DFT results

At the SCAN+rVV10 level, LaSi2NbO8 (space group I-4) (remark: doubtful: it includes the strain energy of another functional's geometry) shows a ΔHf of -3.15 eV per atom.